Simulation summary

formula  symmetry  system  theory  remark  result
Cu6TaNbTe8  P-4m2  at 600 K  r2SCAN+rVV10  -  phonon thermal conductivity 2.3 W/mK; monoisotopic lattice thermal conductivity 2.4 W/mK; polycrystalline lattice thermal conductivity (100 nm grain size) 1.5 W/mK; thermal diffusivity α (lattice only) 1.5 mm²/s; constant-volume heat capacity 1.59 MJ/(m³ K); specific-heat-weighted anharmonic phonon linewidth in percent of frequency 3.4
GaInAg$_2$S$_4$  I-4, no. 82  calculated at 300 K  r2SCAN meta-GGA  -  phonon thermal conductivity along the a axis 0.83 W/mK; phonon thermal conductivity along b 0.83 W/mK; lattice thermal conductivity κ$_l$ in the c direction 0.77 W/mK
half-Heusler AlLiSi  -  calculated at 600 K  r2SCAN meta-GGA  -  phonon thermal conductivity 9.3 W/mK; monoisotopic lattice thermal conductivity 9.4 W/mK; polycrystalline lattice thermal conductivity (100 nm grain size) 6.8 W/mK; thermal diffusivity α (lattice only) 4.1 mm²/s; constant-volume heat capacity 2.29 MJ/(m³ K); specific-heat-weighted anharmonic phonon linewidth in percent of frequency 1.8
In$_2$TeO$_6$  Pnnm, no. 58  calculated at 300 K  r2SCAN meta-GGA  -  phonon thermal conductivity along the a axis 8.6 W/mK; phonon thermal conductivity along b 16 W/mK; lattice thermal conductivity κ$_l$ in the c direction 12 W/mK
chalcopyrite MgSiAs$_2$  -  calculated at 300 K  r2SCAN meta-GGA  -  phonon thermal conductivity along the a axis 21 W/mK; phonon thermal conductivity along b 21 W/mK; lattice thermal conductivity κ$_l$ in the c direction 21 W/mK
BaSrAg2Se2F2  No. 99  at 300 K  r2SCAN meta-GGA  -  phonon thermal conductivity along the a axis 1.1 W/mK; phonon thermal conductivity along b 1.1 W/mK; lattice thermal conductivity κ$_l$ in the c direction 0.56 W/mK
W$_2$Ag$_2$O$_7$  P-1, no. 2  calculated at 300 K  r2SCAN meta-GGA  -  phonon thermal conductivity along the a axis 1.3 W/mK; phonon thermal conductivity along b 1.1 W/mK; lattice thermal conductivity κ$_l$ in the c direction 1.2 W/mK
GaScS$_3$  Pnma, no. 62  calculated at 300 K  r2SCAN meta-GGA  -  phonon thermal conductivity 9.5 W/mK; monoisotopic lattice thermal conductivity 9.6 W/mK; polycrystalline lattice thermal conductivity (100 nm grain size) 4.8 W/mK; thermal diffusivity α (lattice only) 6.0 mm²/s; constant-volume heat capacity 1.60 MJ/(m³ K); specific-heat-weighted anharmonic phonon linewidth in percent of frequency 1.2
CaInF3  R3m  at 300 K  r2SCAN meta-GGA  -  phonon thermal conductivity 1.9 W/mK; monoisotopic lattice thermal conductivity 1.9 W/mK; polycrystalline lattice thermal conductivity (100 nm grain size) 1.5 W/mK; thermal diffusivity α (lattice only) 0.90 mm²/s; constant-volume heat capacity 2.15 MJ/(m³ K); specific-heat-weighted anharmonic phonon linewidth in percent of frequency 6.6
TmBi2O4I  P4/mmm  at 600 K  r2SCAN meta-GGA  -  phonon thermal conductivity along the a axis 3.5 W/mK; phonon thermal conductivity along b 3.5 W/mK; lattice thermal conductivity κ$_l$ in the c direction 0.74 W/mK
Ru$_2$GaSr$_6$O$_{12}$  C2/m, no. 12  calculated at 300 K  r2SCAN meta-GGA  metallic, and in good metals electrons carry most of the heat; the lattice part leaves out scattering by electrons, so may be too high  phonon thermal conductivity 3.6 W/mK; monoisotopic lattice thermal conductivity 3.7 W/mK; polycrystalline lattice thermal conductivity (100 nm grain size) 2.7 W/mK; thermal diffusivity α (lattice only) 1.4 mm²/s; constant-volume heat capacity 2.52 MJ/(m³ K); specific-heat-weighted anharmonic phonon linewidth in percent of frequency 3.2
IrFeBr$_6$  P-31c, no. 163  calculated at 300 K  r2SCAN+U+rVV10  -  phonon thermal conductivity along the a axis 3.7 W/mK; phonon thermal conductivity along b 3.7 W/mK; lattice thermal conductivity κ$_l$ in the c direction 0.77 W/mK
Cs2Li2SiO4  P-1  at 300 K  r2SCAN meta-GGA  -  phonon thermal conductivity 1.2 W/mK; monoisotopic lattice thermal conductivity 1.2 W/mK; polycrystalline lattice thermal conductivity (100 nm grain size) 0.98 W/mK; thermal diffusivity α (lattice only) 0.60 mm²/s; constant-volume heat capacity 1.95 MJ/(m³ K); specific-heat-weighted anharmonic phonon linewidth in percent of frequency 4.0
orthorhombic perovskite GaPrO$_3$  -  calculated at 300 K  r2SCAN meta-GGA  -  phonon thermal conductivity 5.8 W/mK; monoisotopic lattice thermal conductivity 5.8 W/mK; polycrystalline lattice thermal conductivity (100 nm grain size) 3.9 W/mK; thermal diffusivity α (lattice only) 2.1 mm²/s; constant-volume heat capacity 2.83 MJ/(m³ K); specific-heat-weighted anharmonic phonon linewidth in percent of frequency 2.7
MnTb$_7$I$_{12}$  R-3, no. 148  calculated at 300 K  r2SCAN+rVV10  -  phonon thermal conductivity 0.66 W/mK; monoisotopic lattice thermal conductivity 0.66 W/mK; polycrystalline lattice thermal conductivity (100 nm grain size) 0.50 W/mK; thermal diffusivity α (lattice only) 0.59 mm²/s; constant-volume heat capacity 1.11 MJ/(m³ K); specific-heat-weighted anharmonic phonon linewidth in percent of frequency 2.1
ZnCaGeO$_4$  Cmcm, no. 63  calculated at 300 K  r2SCAN meta-GGA  -  phonon thermal conductivity along the a axis 8.9 W/mK; phonon thermal conductivity along b 7.5 W/mK; lattice thermal conductivity κ$_l$ in the c direction 18 W/mK
ErTaO4  C2/c  at 600 K  r2SCAN meta-GGA  -  phonon thermal conductivity 3.2 W/mK; monoisotopic lattice thermal conductivity 3.2 W/mK; polycrystalline lattice thermal conductivity (100 nm grain size) 2.7 W/mK; thermal diffusivity α (lattice only) 1.0 mm²/s; constant-volume heat capacity 3.19 MJ/(m³ K); specific-heat-weighted anharmonic phonon linewidth in percent of frequency 4.7
CrGaSbO$_6$  P4$_2$nm, no. 102  calculated at 300 K  r2SCAN+U  -  phonon thermal conductivity 16 W/mK; monoisotopic lattice thermal conductivity 16 W/mK; polycrystalline lattice thermal conductivity (100 nm grain size) 9.6 W/mK; thermal diffusivity α (lattice only) 5.4 mm²/s; constant-volume heat capacity 2.90 MJ/(m³ K); specific-heat-weighted anharmonic phonon linewidth in percent of frequency 1.3
Pd$_2$BaS$_4$  P2$_1$/m, no. 11  calculated at 300 K  r2SCAN meta-GGA  -  phonon thermal conductivity 2.8 W/mK; monoisotopic lattice thermal conductivity 2.8 W/mK; polycrystalline lattice thermal conductivity (100 nm grain size) 2.0 W/mK; thermal diffusivity α (lattice only) 1.7 mm²/s; constant-volume heat capacity 1.67 MJ/(m³ K); specific-heat-weighted anharmonic phonon linewidth in percent of frequency 1.5
MnSiN$_2$  Pna2$_1$, no. 33  calculated at 600 K  r2SCAN meta-GGA  -  phonon thermal conductivity along the a axis 17 W/mK; phonon thermal conductivity along b 16 W/mK; lattice thermal conductivity κ$_l$ in the c direction 17 W/mK
half-Heusler SnRhNb  -  calculated at 300 K  r2SCAN meta-GGA  -  phonon thermal conductivity 18 W/mK; monoisotopic lattice thermal conductivity 18 W/mK; polycrystalline lattice thermal conductivity (100 nm grain size) 9.5 W/mK; thermal diffusivity α (lattice only) 9.0 mm²/s; constant-volume heat capacity 1.99 MJ/(m³ K); specific-heat-weighted anharmonic phonon linewidth in percent of frequency 0.47
Mg$_5$CaP$_4$  P-3m1, no. 164  calculated at 600 K  r2SCAN meta-GGA  -  phonon thermal conductivity along the a axis 1.6 W/mK; phonon thermal conductivity along b 1.6 W/mK; lattice thermal conductivity κ$_l$ in the c direction 1.5 W/mK
Ru$_4$Sr$_7$O$_{19}$  C2/m, no. 12  calculated at 300 K  r2SCAN meta-GGA  -  phonon thermal conductivity along the a axis 1.2 W/mK; phonon thermal conductivity along b 1.8 W/mK; lattice thermal conductivity κ$_l$ in the c direction 1.3 W/mK
Hf$_3$Ca$_2$S$_8$  C2/m, no. 12  calculated at 300 K  r2SCAN meta-GGA  -  phonon thermal conductivity 3.7 W/mK; monoisotopic lattice thermal conductivity 3.7 W/mK; polycrystalline lattice thermal conductivity (100 nm grain size) 2.1 W/mK; thermal diffusivity α (lattice only) 2.3 mm²/s; constant-volume heat capacity 1.57 MJ/(m³ K); specific-heat-weighted anharmonic phonon linewidth in percent of frequency 2.2
LaCaAsTe  R3m, no. 160  calculated at 300 K  r2SCAN+rVV10  -  phonon thermal conductivity 5.6 W/mK; monoisotopic lattice thermal conductivity 5.7 W/mK; polycrystalline lattice thermal conductivity (100 nm grain size) 3.7 W/mK; thermal diffusivity α (lattice only) 4.3 mm²/s; constant-volume heat capacity 1.30 MJ/(m³ K); specific-heat-weighted anharmonic phonon linewidth in percent of frequency 0.82
SnNiO$_3$  R-3, no. 148  calculated at 300 K  r2SCAN+U  -  phonon thermal conductivity along the a axis 14 W/mK; phonon thermal conductivity along b 14 W/mK; lattice thermal conductivity κ$_l$ in the c direction 15 W/mK
MoNb$_2$Ba$_3$O$_9$  P-3m1, no. 164  calculated at 600 K  r2SCAN+U  metallic, and in good metals electrons carry most of the heat; the lattice part leaves out scattering by electrons, so may be too high  phonon thermal conductivity 4.1 W/mK; monoisotopic lattice thermal conductivity 4.1 W/mK; polycrystalline lattice thermal conductivity (100 nm grain size) 3.3 W/mK; thermal diffusivity α (lattice only) 1.5 mm²/s; constant-volume heat capacity 2.82 MJ/(m³ K); specific-heat-weighted anharmonic phonon linewidth in percent of frequency 3.7
TiMnSr$_2$O$_6$  Fm-3m, no. 225  calculated at 300 K  r2SCAN+U  -  phonon thermal conductivity 10 W/mK; monoisotopic lattice thermal conductivity 10 W/mK; polycrystalline lattice thermal conductivity (100 nm grain size) 8.1 W/mK; thermal diffusivity α (lattice only) 3.6 mm²/s; constant-volume heat capacity 2.86 MJ/(m³ K); specific-heat-weighted anharmonic phonon linewidth in percent of frequency 2.2
AlGaBaS$_4$  P4/nbm, no. 125  calculated at 600 K  r2SCAN+rVV10  -  phonon thermal conductivity 2.2 W/mK; monoisotopic lattice thermal conductivity 2.2 W/mK; polycrystalline lattice thermal conductivity (100 nm grain size) 1.7 W/mK; thermal diffusivity α (lattice only) 1.4 mm²/s; constant-volume heat capacity 1.58 MJ/(m³ K); specific-heat-weighted anharmonic phonon linewidth in percent of frequency 3.7
VP$_4$  C2/c, no. 15  calculated at 300 K  r2SCAN meta-GGA  -  phonon thermal conductivity 26 W/mK; monoisotopic lattice thermal conductivity 26 W/mK; polycrystalline lattice thermal conductivity (100 nm grain size) 14 W/mK; thermal diffusivity α (lattice only) 13 mm²/s; constant-volume heat capacity 2.07 MJ/(m³ K); specific-heat-weighted anharmonic phonon linewidth in percent of frequency 0.40
Rh2O3(III)-type In$_2$O$_3$  -  calculated at 600 K  r2SCAN meta-GGA  -  phonon thermal conductivity along the a axis 5.2 W/mK; phonon thermal conductivity along b 4.3 W/mK; lattice thermal conductivity κ$_l$ in the c direction 4.6 W/mK
MnSrGe$_2$O$_6$  C2/c, no. 15  calculated at 600 K  r2SCAN+U  -  phonon thermal conductivity 2.5 W/mK; monoisotopic lattice thermal conductivity 2.5 W/mK; polycrystalline lattice thermal conductivity (100 nm grain size) 2.1 W/mK; thermal diffusivity α (lattice only) 0.86 mm²/s; constant-volume heat capacity 2.91 MJ/(m³ K); specific-heat-weighted anharmonic phonon linewidth in percent of frequency 4.3